{"formula": "B2CCo9Sn3", "sg": "P-3m1", "xc": "GGA-PBEsol", "ΔHf [eV/atom]": -0.16}
{"formula": "Na4Lu4Se5S3", "sg": "Cm", "xc": "WC", "remark": "doubtful: it includes the strain energy of another functional's geometry", "ΔHf [eV/atom]": -1.81}